Calculated properties

When Ce2BiAlO6 in P4/mmm is calculated with MACE-MPA-0 (machine-learned potential), the lowest optical phonon at the zone centre (negative if imaginary) is -250.6 cm⁻¹.
When V3Al in Pm-3n is calculated with PET-OMat-S (machine-learned potential), the lowest optical phonon at the zone centre (negative if imaginary) is 93.92 cm⁻¹.